With r2SCAN+rVV10, we obtain for F5IRu (space group No. 2) a mass density of 4.51 g/cm^3 and a cohesive energy (E_coh) of 3.42 eV/atom.

With r2SCAN+rVV10, we obtain for Cs3Rh4P4 (space group P4mm) a mass density of 4.14 g/cm^3, a decomposition energy ΔEd (compound minus competing phases) of 86 meV/atom and a cohesive energy (E_coh) of 4.32 eV/atom.